A surface O atom (bonded to H and La, and to Al of the adsorbate; 1.1 Å above the adsorbate-free surface's top heavy atom) beside the adsorbed product of the step O-H* + O-AlMe(OiPr)* → (O)2Al(OiPr)* + CH4 (earlier: AlMe2(OiPr) monomer binds at O-H and loses Me as CH4) on hydroxylated (0001) surface of hexagonal La2O3 with 10.0 OH groups per nm² (surface coverage 0.83 nm⁻²) was studied in PBEsol ΔSCF on r2SCAN+rVV10 geometries (remark: its lab check passed, but had no case like this; one of several forms of this termination; the surface is metastable, as it has a lower form; the substrate's O line converged slowly; the product may have lower forms; a little less sure, as it converged slowly), where its core-level O 1s binding-energy shift (relative to the substrate's own line) equals 3.27 eV.
Within HSE06 on r2SCAN geometries, an O atom (bonded to 2 Ga and 1 Zn; 2.83 Å from the defect) at an O vacancy holding two H (charge 0; as two H on metals; the missing O was bonded to 1 Ga and 3 Zn; nearest metals Zn at 2.0 Å, Ga at 2.2 Å, Zn at 2.3 Å, Zn at 2.3 Å and Ga at 3.3 Å) in amorphous Ga-Zn oxide (Ga:Zn = 1:2) (remark: such values missed their lab check; a learned potential made the glass) is found to have a quadrupole coupling C_Q of ¹⁷O of 5.49 MHz.
Within HSE06 ΔSCF on r2SCAN+rVV10 geometries, a Cl atom (bonded to Zr; one of 2 alike) of intact adsorbed ZrCl4 on bare Si0.5Ge0.5(100) slab with surface dimers buckled in a p(2 × 2) pattern (surface coverage 0.82 nm⁻²) (remark: not checked against measurements; one random arrangement of the alloy) is found to have a core-level Cl 2p3/2 binding-energy shift (relative to Cl bonded to Zr in gaseous ZrCl4) of -2.61 eV.
[Au(C2H3O2)(OH)(H2O)2]⁺(aq) (square planar, singlet, ligand bound by 1 carboxyl O; ligand, in any protonation state: acetate) was studied in ωB97M-V/SMD//B3LYP-D4 with 12 explicit outer waters, where its total intrinsic atomic orbital charge on the outer waters equals 0.36 e.
Within r2SCAN with semicore states, a Ga atom (bonded to 4 O at 1.85 to 1.89 Å) in amorphous-phase Ga2O3 (non-defective cell, melt-quench realization 6) (remark: such values missed their lab check; a learned potential made the glass) is found to have a quadrupole coupling C_Q of ⁷¹Ga of 20.0 MHz.
Within HISS, interstitial hydrogen close to the interface between pseudomorphic Al0.25Ga0.75As and GaAs(001) (7.0 Å inside GaAs from interface 2, neighbours 1 As + 1 Ga (charge +1) and 1 Ga (charge -1)) (remark: one site in one model; its depth differs with its charge; the same calculation in HSE06 missed its lab check) is found to have a transition level above valence band of GaAs (+1/-1) of 1.03 eV.
The reaction Si-O + HF → Si-F + H-O of one molecule with one Si-O bond in vitreous CaMgSi2O6 (one representative site: d(Si–O) = 1.67 Å, attacked Si neighbors 4 O, leaving O neighbors 2 Si + 1 Ca, ∠Si–O–X = 88°, 111° from this bond) was studied in transition-state theory on r2SCAN+rVV10 (remark: not checked against measurements; a learned potential made the glass; other bonds change too; may be several orders of magnitude too high; the search is unsure in glasses with a metal; includes the molecule's move from another atom, where it may react more easily; rough, as the saddle's unstable mode wasn't resolved; no tunnelling or back reaction), where its log10 of the rate constant in s⁻¹ (once the molecule is beside the bond, 25 °C) equals -8.7.
Within HSE06 ΔSCF on r2SCAN geometries, a Zn atom (with a share of the trapped electrons; neighbours O at 1.96, 2.01 and 2.04 Å; nearest metal Ga at 2.54 Å; 2.29 Å from the defect) at interstitial H (charge -1; as a hydroxyl; nearest metals Zn at 2.3 Å, Ga at 2.3 Å, Ga at 2.4 Å, Ga at 2.7 Å and Ga at 3.0 Å) in Ga-Zn-O in the amorphous phase (Ga:Zn at. ratio 5:1) (remark: not checked against measurements; a learned potential made the glass; metals trap two of the electrons; includes a lasting rearrangement of the glass; without the cell's charged background, about 0.2 eV higher per unit of positive charge) is found to have a core-level Zn 2p binding-energy shift (relative to its element's mean in the defect-free film) of -0.40 eV.
A C atom (in C12H31MoN4; bonded to 3 H and N; C-N 1.47 Å; one of 2 alike) of reacted Mo(NtBu)2(NMe2)2 (turned into C12H31MoN4 (with H from the slab, on O)) on Si(100)-(2×1), with one OH and one H on each dimer, and every OH on the same side of the row (coverage 0.42 per nm²) was studied in HSE06 ΔSCF on r2SCAN+rVV10 geometries (remark: not checked against measurements; the surface is metastable, as it has a lower form; other products may be lower), where its core-level C 1s binding-energy shift (relative to C bonded to 3 H and N in gaseous Mo(NtBu)2(NMe2)2) equals -0.78 eV.
Al(N(CH3)2)Cl2 adsorbed on Al/Cu-terminated θ-CuAl2(101) was studied in rev-vdW-DF2, where its shortest bond from adsorbate Al to surface Cu equals 2.41 Å, its shortest bond from adsorbate Al to surface Al equals 2.86 Å, its shortest bond from adsorbate N to surface Al equals 1.97 Å, its Al-N bond length within the adsorbate equals 2.00 Å, its C-N bond length within the adsorbate equals 1.49 Å and its longest Al-Cl bond length within the adsorbate equals 2.16 Å.
B on N's site next to Si on B's site in h-BN (P63/mmc) (at the measured lattice, charge 0, spin 1/2, about Cs symmetry, nucleus: Si with 2 N at 1.66 Å and 1 B at 1.76 Å, part of the defect, 1.76 Å from the atom with the most spin) was studied in PBEsol on HSE06 geometries (remark: the isotropic part lacks core polarization), where its isotropic ²⁹Si hyperfine coupling a equals -17.6 MHz and its axial ²⁹Si hyperfine coupling b (A∥ = a + 2b) equals -18.0 MHz.
the gas-phase abstraction Si(CH3)3(N(CH3)2) + CF3 → Si(CH2)(CH3)2(N(CH3)2) + CHF3 was studied in PW6B95-D3(BJ)//ωB97X-D3(BJ), where its reaction enthalpy at 298 K equals -15.6 kJ/mol.
Within HSE06 + one-dimensional multiphonon theory, nickel at the titanium position (NiTi) in rutile (TiO2) (net magnetization 0 μB (q = 0), 1 μB (q = -1)) (remark: the same atoms are lower as another defect; the spin is unsure; a lower electronic state was found; depends on the cell's size; from an extrapolated curve; such values missed their lab check badly, and real capture can be far faster) is found to have a direct multiphonon capture cross-section at 300 K (electron capture at charge 0) of 4.9e-24 cm², a direct multiphonon capture cross-section at 450 K (electron capture at charge 0) of 6.4e-23 cm², a direct multiphonon capture coefficient at 300 K (electron capture at charge 0) of 6.1e-17 cm³/s and an activation energy of the capture cross-section near 300 K (electron capture at charge 0) of 0.14 eV.
Within DFT-HSE06, chlorine at the carbon position next to phosphorus at the silicon position (ClC–PSi) in 4H-SiC (P6_3mc) (4H polytype, charge -1, spin 1/2, on the hexagonal site of C and the quasi-cubic site of Si, about C1 symmetry, nucleus: Si with 4 C at 1.88 to 1.89 Å, 2.68 Å from the atom with the most spin) (remark: the isotropic part lacks core polarization) is found to have a principal ²⁹Si hyperfine value (smallest in size) of -23.7 MHz, a principal ²⁹Si hyperfine value (middle in size) of -23.9 MHz and a principal ²⁹Si hyperfine value (largest in size) of -28.2 MHz.
A Ga atom (bonded to 4 O; 3.93 Å from the defect) at an O vacancy holding one H (charge -1; as H on metal; the missing O was bonded to 3 In and 1 Zn; nearest metals Zn at 2.1 Å, In at 2.3 Å, In at 2.5 Å, In at 2.5 Å and In at 2.8 Å) in amorphous InGaZnO4 with a low mass density of 5.53 g cm⁻³ was studied in DFT-r2SCAN (remark: not checked against measurements; a learned potential made the glass; it may ionize in a larger cell; metals trap two of the electrons, and in HSE06 such forms are almost never as stable as charge +1; without the cell's charged background, about 0.2 eV higher per unit of positive charge; with the core hole its sign may differ), where its initial-state Ga 1s binding-energy shift (relative to its element's mean in the defect-free film) equals 0.09 eV and its initial-state Ga 1s binding-energy shift (relative to the same atom without the defect) equals -0.12 eV.
Within RPBE, PdSi (Pnma) (MnP structure with b < a < c, sheared on the (101) plane in the [010] direction, remaining stresses relaxed to zero) is found to have a true shear stress (at 14.9% shear strain) of 8.41 GPa, a true shear stress (at 15.8% shear strain) of 8.24 GPa and a true shear stress (at 17.5% shear strain) of 6.82 GPa.
The band of the antisymmetric N-C stretch of CH3 bonded to N (the highest in wavenumber of 3 such; one mode per cell) at the reacting site after the step Ti(NMe2)4 → Ti(NMe2)3* + NMe2* on uncovered (111) face of iridium (A_cell = 1.0 nm²) was studied in DFT-PBEsol (remark: such values missed their lab check in r2SCAN+rVV10; the product may have lower forms), where its harmonic wavenumber equals 1169 cm-1.
Within r2SCAN+rVV10, the band of the skeletal bend at CH bonded to two C and N (mixed with the rock of CH3 bonded to C; Ru-N stretch of N bonded to two C and Ru; the highest in wavenumber of 3 such; one mode per cell) at the reacting site after the step SiH3(NiPr2) → SiH3* + NiPr2* on uncovered (0001) face of ruthenium (A_cell = 1.0 nm²) (remark: not checked against measurements; the product may have lower forms) is found to have an infrared intensity (per cell, field normal to the surface) of 0.6 km/mol.
An O atom (bonded to 2 In and 2 Zn; 3.68 Å from the defect) at an O vacancy holding one H (charge +1; as H on metal; the missing O was bonded to 1 In, 1 Ga and 1 Zn; nearest metals Ga at 1.8 Å, Zn at 2.3 Å, In at 2.6 Å, Ga at 3.2 Å and Zn at 3.3 Å) in amorphous In-Ga-Zn oxide (In:Ga:Zn = 1:2:1) was studied in DFT-r2SCAN (remark: not checked against measurements; a learned potential made the glass; without the cell's charged background, about 0.2 eV higher per unit of positive charge; with the core hole its sign may differ), where its initial-state O 1s binding-energy shift (relative to its element's mean in the defect-free film) equals -0.15 eV and its initial-state O 1s binding-energy shift (relative to the same atom without the defect) equals -0.03 eV.
An O atom (of a hydroxyl; neighbours In at 2.09 Å (which has 5 O), In at 2.14 Å (6 O), In at 2.55 Å (6 O); H at 0.992 Å; 0.99 Å from the defect) at interstitial H (charge +1; as a hydroxyl; nearest metals In at 2.5 Å, In at 2.5 Å, In at 2.8 Å, In at 3.0 Å and In at 3.1 Å) in In-Ga-O in the amorphous phase (In:Ga at. ratio 2:1) was studied in HSE06 on r2SCAN geometries (remark: such values missed their lab check; a learned potential made the glass; the sign means little, as η is near 1), where its quadrupole coupling C_Q of ¹⁷O equals 4.81 MHz and its field-gradient asymmetry η equals 0.92.
Hafnium at the silicon position next to a nitrogen monovacancy (HfSi–VN) in β-Si3N4 (P6_3/m) (charge 0, spin 1/2, on the N site with 3 Si at a mean 1.73 Å, about Cs symmetry, nucleus: Si with 3 N at 1.75 Å, 2.76 Å from the atom with the most spin) was studied in DFT-HSE06 (remark: the isotropic part lacks core polarization), where its isotropic ²⁹Si hyperfine coupling a equals -351 MHz and its axial ²⁹Si hyperfine coupling b (A∥ = a + 2b) equals -23.4 MHz.
Within DFT-HSE06, yttrium at the aluminum position next to yttrium at the aluminum position (YAl–YAl) in α-Al2O3 (charge +2, spin 1, about C1 symmetry, nucleus: O with 3 Al at 1.89 to 2.01 Å and 1 Y at 2.52 Å, 7.33 Å from the atom with the most spin) is found to have an isotropic ¹⁷O hyperfine coupling a of -24.0 MHz, an axial ¹⁷O hyperfine coupling b (A∥ = a + 2b) of -48.7 MHz, a quadrupole coupling eQVzz/h of ¹⁷O of -10.1 MHz, a field-gradient asymmetry η of 0.28, a net spin on the atom (in its Voronoi cell) of 0.607 electrons and a net s spin on the atom (in its PAW sphere) of 0.010 electrons.
the reaction Rh(CH2CHCH2)(CO)2* → Rh(CO)2* + CH2CHCH2* on Rh(211) precovered with 1.9 CH2CHCH2 per nm² (1.07 nm² cell) was studied in harmonic transition-state theory on r2SCAN+rVV10//rev-vdW-DF2 (remark: the same calculation in rev-vdW-DF2 missed its lab check on clean surfaces' barriers; the layer rearranges into a higher form than its reference, and a lower one may exist; the slab's lower magnetic state isn't used; may be too fast, as any rise to the separated fragments isn't counted), where its log10 of the forward rate constant in s⁻¹ (200 °C) equals 12.4, its log10 of the forward rate constant in s⁻¹ (300 °C) equals 12.5, its log10 of the forward rate constant in s⁻¹ (400 °C) equals 12.6 and its log10 of the reaction probability per collision from the gas (300 °C, if the layer doesn't block it) equals 0.0.
Within LAK on r2SCAN geometries, an In atom (bonded to 5 O; 3.88 Å from the defect) at an O vacancy with one H 2.8 Å away (charge -1; as H on metal; the missing O was bonded to 2 In and 1 Zn; the metals nearest to the vacant site are In at 1.8 Å, Zn at 1.9 Å, In at 2.5 Å, Zn at 2.7 Å and In at 3.6 Å) in In-Zn-O in the amorphous phase (In:Zn at. ratio 5:1) (remark: such values missed their lab check, which had only other elements; a learned potential made the glass; it may ionize in a larger cell; metals trap two of the electrons, and in HSE06 such forms are almost never as stable as charge +1) is found to have a quadrupole coupling C_Q of ¹¹⁵In of 229 MHz.
Within one-shot HSE06 on r2SCAN+rVV10 orbitals and geometries, a freestanding Hf0.5Zr0.5O2 membrane with (111) faces and 5 cation layers, derived from the centrosymmetric Pbcn polymorph (orientation referred to a 4.9 × 5.7 × 5.2 Å cell, alternate Hf and Zr planes, in-plane dimensions relaxed with areas kept as cut, clean slab) (remark: not checked against measurements; the film left that phase as it relaxed, and what it became depends on the search; the k-mesh can miss a band edge) is found to have an ionisation energy (mean of both faces) of 7.91 eV, an electron affinity (mean of both faces) of 2.12 eV and a calculated band gap (counting any surface states) of 5.78 eV.
Titanium at the boron position (TiB) in cubic BAs (q = -1, 2 unpaired spins, Ti relaxed into an interstitial-vacancy-like geometry) was studied in DFT-PBEsol (remark: from a small supercell, whose images affect the defect strongly; sensitive to a small gap between the defect's levels), where its stretching force constant between Ti and B (the 3 nearest B among the neighbors of Ti and of its starting site) equals 6.2 eV/Å², its stretching force constant between Ti and As (the 3 nearest As among the neighbors of Ti and of its starting site) equals 8.8 eV/Å², its stretching force constant between Ti and As (the 4th to 6th nearest As among the neighbors of Ti and of its starting site) equals 6.2 eV/Å² and its stretching force constant between Ti and As (the 7th nearest As among the neighbors of Ti and of its starting site) equals 0.6 eV/Å².
Fluorine at the oxygen position next to germanium at the zirconium position (FO–GeZr) in m-ZrO2 (charge 0, spin 1/2, on the O site with 3 Zr at a mean 2.09 Å, about C1 symmetry, nucleus: Ge with 4 O at 1.83 to 2.23 Å, part of the defect and with the most spin) was studied in DD-PBE0 on HSE06 geometries (remark: this charge is never the stable one), where its quadrupole coupling eQVzz/h of ⁷³Ge equals 31.5 MHz and its net spin on the atom (in its Voronoi cell) equals 0.469 electrons.
Within HISS, a vacancy on the Si sublattice near the nitrided SiO2/4H-SiC interface on the polar faces (1.3 Å into the 4H-SiC from interface 2, the C face, (000-1), of 4H-SiC against nitrided SiO2, at a site bonded to 2 C + 2 N) (remark: one site in one model; includes a wider rearrangement of the stack; the same calculation in HSE06 missed its lab check) is found to have a transition level above valence band of 4H-SiC (0/-1) of 2.45 eV, a transition level above valence band of 4H-SiC (-1/-2) of 3.47 eV and a transition level above valence band of 4H-SiC (-2/-3) of 3.67 eV.
Substitutional magnesium next to the hydrogen interstitial (Mg_C–H_i) in C (Fd-3m) (charge +1, spin 1, about C3v symmetry, nucleus: Mg with 1 H at 1.58 Å and 10 C at 1.82 to 2.59 Å, part of the defect, 1.82 Å from the atom with the most spin) was studied in DD-PBE0 on HSE06 geometries (remark: the isotropic part lacks core polarization), where its isotropic ²⁵Mg hyperfine coupling a equals 14.2 MHz and its axial ²⁵Mg hyperfine coupling b (A∥ = a + 2b) equals 3.19 MHz.
Within ωB97X-D3(BJ), the transition state of the gas-phase abstraction Sn(N(CH3)2)4 + CH3 → Sn(CH3NCH2)(N(CH3)2)3 + CH4 (doublet pathway) is found to have a magnitude of the imaginary frequency of 1440 cm-1, a total Hirshfeld charge on the first reactant's atoms of 0.06 e and a net spin population on the first reactant's atoms of 0.45.
a free-standing (001) slab of tetragonal (P42/nmc) HfO2 with 2 cation layers (indexed with a = 3.6 Å, b = 3.6 Å, c = 5.2 Å, coverage of 2 H2O per 25 Å² on each surface) was studied in one-shot HSE06 on r2SCAN+rVV10 orbitals and geometries (remark: the same calculation in r2SCAN+rVV10 missed its lab check; it may have no barrier to the lower form; the bare film was held to its symmetry; only metastable), where its energy change from the bare film (per H2O taken up, negative if favorable) equals -0.852 eV.
Within DFT-HSE06, an O vacancy with added 2 H near the interface of SiO2 on Si0.75Ge0.25(001) strained to Si (0.3 Å into the Si0.75Ge0.25 from interface 1) (remark: one site in one model; not checked against measurements) is found to have a binding energy (positive if bound) relative to 2 free H atoms (charge 0 before and after) of 4.95 eV, a binding energy (positive if bound) relative to 2 free H atoms (Fermi level at the VBM of Si0.75Ge0.25) of 4.95 eV, a binding energy (positive if bound) relative to 2 free H atoms (Fermi level at mid-gap of Si0.75Ge0.25) of 4.95 eV and a binding energy (positive if bound) relative to 2 free H atoms (Fermi level at the CBM of Si0.75Ge0.25) of 4.95 eV.